Calculated properties

Within r2SCAN meta-GGA, a neutral Rh vacancy defect (VRh) (next to 1 Co and 6 La) in CoLa6PtRh2 in R3 (30-atom cell) is found to have a mean outward shift of the defect site's first shell of neighbours of 0.056 Å and a largest shift of a host atom of 0.106 Å. Within r2SCAN meta-GGA, a neutral Al vacancy defect (VAl) (site 2 of 2) in Al4AsSb3 in I-42m (32-atom cell) is found to have a mean outward shift of the defect site's first shell of neighbours of -0.122 Å and a largest shift of a host atom of 0.218 Å. Within r2SCAN meta-GGA, a neutral Ga vacancy defect (VGa) (site 4 of 4) in AlAs2Ga4P3 in Cm (30-atom cell) is found to have a mean outward shift of the defect site's first shell of neighbours of -0.102 Å and a largest shift of a host atom of 0.246 Å. Within r2SCAN meta-GGA, a neutral S antisite on the Ag site (SAg) in Ag2S6Sc2Sn in C2/m (33-atom cell) is found to have a mean outward shift of the defect site's first shell of neighbours of 0.065 Å and a largest shift of a host atom of 0.530 Å.